Computed values

1. NaMgHgF5 [C2/c, monoclinic]: r2SCAN meta-GGA electron effective mass m* 0.81 m_0
2. Y2Rh4Ga3Al [P-4m2, tetragonal]: r2SCAN meta-GGA real part ε1 of the complex permittivity for 633 nm light -3.7, optical dielectric constant (imaginary part, 633 nm) 15
3. C6H8N2O4 [P2_1/c, monoclinic]: r²SCAN+rVV10 enthalpy of formation -0.14 eV/atom
4. PdPt6Cu5 [P2/m, monoclinic]: r2SCAN meta-GGA CIELAB lightness L* 86, a* value 0.00, CIELAB b* (+ yellow, − blue) 7, metric chroma C*ab 7
5. HfVRhAl [F-43m]: r²SCAN+SOC spin magnetization 0.55 T
6. LaPtGe3 [P2/m, monoclinic]: r2SCAN meta-GGA theoretical band gap including spin-orbit coupling 0.00 eV
7. Zr2GeN [P6_3/mmc, hexagonal]: r2SCAN meta-GGA principal EFG component Vzz at the Zr site 0.48 ×10²¹ V/m², EFG asymmetry parameter η at the Zr site 0.00, modulus of the zirconium nuclear quadrupole coupling e²Qq/h 2.06 MHz, highest zero-field quadrupole resonance frequency of the Zr nuclei 0.619 MHz, principal EFG component Vzz at the Ge site -18.2 ×10²¹ V/m², EFG asymmetry parameter η at the Ge site 0.00
8. RbYNiS3 [P2_1/m, monoclinic]: r²SCAN+rVV10 energy separation to the next valence band of the same spin 0.14 eV
9. RbKHg2Cl6 [C2/c, monoclinic]: r²SCAN+rVV10 E_hull 59 meV per atom, energy of cohesion 2.52 eV/atom, calculated density 4.07 g cm⁻³, E_form (SOC) -1.404 eV/atom
10. Pd2Cu2Au3 [C2/m, monoclinic]: r2SCAN meta-GGA mean Bader basin volume V_Bader of Pd 15.4 Å³, mean Bader basin volume V_Bader of Cu 11.4 Å³, mean Bader basin volume V_Bader of Au 17.5 Å³
11. PdCuZn [P2_1/m, monoclinic]: r2SCAN meta-GGA shortest Pd–Zn distance 2.57 Å, first-neighbor distance r(Cu–Cu) 2.58 Å
12. LaYRh2 [Amm2, orthorhombic]: r2SCAN meta-GGA enthalpy of formation -0.78 eV/atom
13. La2MgBi4 [P-4m2]: r²SCAN+rVV10 (remark: metallic, and in good metals electrons carry most of the heat) ratio of bulk modulus to shear modulus 1.96, longitudinal sound velocity vL 3.12 km s⁻¹, sound velocity vT (shear mode) 1.72 km s⁻¹, mean acoustic wave velocity 1.92 km s⁻¹, TD 179 K, minimum lattice thermal conductivity κ_min 0.36 W m⁻¹ K⁻¹
14. Ba6Bi2AsS [P2_1/c, monoclinic]: r²SCAN+rVV10 magnetic moment 0.10 μB per atom
15. lutetium calcium oxyborate [Cm, monoclinic]: HSE06 hybrid DFT theoretical minimum vertical gap between the valence and conduction bands 6.24 eV, theoretical band gap including spin-orbit coupling 6.24 eV
16. ScMgPdPt [P4mm, tetragonal]: r2SCAN meta-GGA real part ε1 of the complex permittivity for 633 nm light -6.7, optical dielectric constant (imaginary part, 633 nm) 12